First-principles data

| compound | space group | theory | DOS within ~0.4 eV of E_F [states/eV per atom] |
|---|---|---|---|
| rhombohedral Ge6SiC | R3m | SOGGA11 | 0.119 |